Simulation summary

When double perovskite Pr2CoTiO6 is calculated with r2SCAN+U, the Bader partial charge averaged over Pr sites is 2.22 e, the Bader partial charge averaged over Co sites is 1.39 e, the Bader partial charge averaged over Ti sites is 2.35 e and the Bader partial charge averaged over O sites is -1.36 e.